## rhodplumsite (Rh3Pb2S2), +1.6% biaxial strain in the (0001) plane
r²SCAN results
strain normal to the (0001) plane: -1.388 %

## MgCd3S2Se2 (R3m), +2% biaxial strain in the (0001) plane
HSE results
strain normal to the (0001) plane: -1.592 %

## Sn6Ge5Si (P3m1), -0.8% biaxial strain in the (0001) plane
r²SCAN results
strain normal to the (0001) plane: 0.381 %

## Hf3Zr3CoBi2 (P-62m), +0.5% biaxial strain in the (0001) plane
r²SCAN results
strain normal to the (0001) plane: -0.445 %

## AuCuIn2Bi4 (P3m1), +1% biaxial strain in the (0001) plane
r²SCAN results
strain normal to the (0001) plane: -1.264 %

## In4Al3Sb7 (R3m), +3% biaxial strain in the (0001) plane
HSE results
strain normal to the (0001) plane: -1.496 %

## Sn2As2Te5 (P-3m1), -1% biaxial strain in the (0001) plane
r2SCAN+rVV10 results
strain normal to the (0001) plane: 1.241 %

## 3R-Ta2CS2 (R-3m), +1% biaxial strain in the (0001) plane
r2SCAN+D3(BJ) results
strain normal to the (0001) plane: -0.714 %

## TiCo2IrSi5 (P3m1), -1% biaxial strain in the (0001) plane
r²SCAN results
strain normal to the (0001) plane: 1.232 %

## Ni3In2Bi (P6/mmm), +0.75% biaxial strain in the (0001) plane
r²SCAN results
strain normal to the (0001) plane: -0.534 %

## Ga2Al5Sb7 (R3m), +2% biaxial strain in the (0001) plane
r²SCAN results
strain normal to the (0001) plane: -0.953 %

## SrCuTeO6 (P-31c), +0.8% biaxial strain in the (0001) plane
r²SCAN results
strain normal to the (0001) plane: -0.708 %

## W6Ni7 (R-3m), +1% biaxial strain in the (0001) plane
r²SCAN results
strain normal to the (0001) plane: -0.664 %

## HfNbPtS6 (P3m1), -1.5% biaxial strain in the (0001) plane
r2SCAN+D3(BJ) results
strain normal to the (0001) plane: 1.052 %

## ZnIn4P4Se (R3m), +0.8% biaxial strain in the (0001) plane
HSE results
strain normal to the (0001) plane: -0.441 %

## Ni3In2Se2 shandite, +1% biaxial strain in the (0001) plane
r²SCAN results
strain normal to the (0001) plane: -0.782 %

## Ac2SiI2 (P-3m1), -1% biaxial strain in the (0001) plane
rev-vdW-DF2 results
strain normal to the (0001) plane: 0.865 %

## TiSe2 (P63mc), -2% biaxial strain in the (0001) plane
r2SCAN+D3(BJ) results
strain normal to the (0001) plane: 1.089 %

## KNaBeGeCl6 (R3), +2% biaxial strain in the (0001) plane
HSE results
strain normal to the (0001) plane: -2.805 %

## NiTiO3 (R32), -4.5% biaxial strain in the (0001) plane
r²SCAN results
remark: not the ground state
strain normal to the (0001) plane: 4.279 %

## Ti4IrNi3 (R-3m), -1.6% biaxial strain in the (0001) plane
r²SCAN results
strain normal to the (0001) plane: 2.054 %

## GeSb6S10 (R-3m), -1.5% biaxial strain in the (0001) plane
r2SCAN+rVV10 results
strain normal to the (0001) plane: 1.367 %

## W3VMn8 (P3m1), +1.2% biaxial strain in the (0001) plane
r²SCAN results
strain normal to the (0001) plane: -1.029 %

## PdNi3Au3In3 (P3m1), -1.6% biaxial strain in the (0001) plane
r²SCAN results
strain normal to the (0001) plane: 1.349 %

## GeSb2Te4 (R-3m), +1.5% biaxial strain in the (0001) plane
r²SCAN results
strain normal to the (0001) plane: -1.700 %

## ordered GeS0.5Te0.5 (R3m), -1.5% biaxial strain in the (0001) plane
GGA-PBEsol results
strain normal to the (0001) plane: 1.605 %

## Ba2PtCuSb2 (P-6m2), +1.5% biaxial strain in the (0001) plane
r²SCAN results
strain normal to the (0001) plane: -1.008 %

## Cd2Zn4S5Te (P3), -4.5% biaxial strain in the (0001) plane
r²SCAN results
strain normal to the (0001) plane: 3.193 %

## TiIn2AlO6 (R3), +1% biaxial strain in the (0001) plane
r²SCAN results
strain normal to the (0001) plane: -1.043 %

## In7Te10 (R32), -0.75% biaxial strain in the (0001) plane
r²SCAN results
strain normal to the (0001) plane: 0.347 %

## Pt3Cu4 (R3m), -1% biaxial strain in the (0001) plane
r²SCAN results
strain normal to the (0001) plane: 0.922 %

## Ge3SSe3Te2 (P3m1), -1.2% biaxial strain in the (0001) plane
r2SCAN+D3(BJ) results
strain normal to the (0001) plane: 0.882 %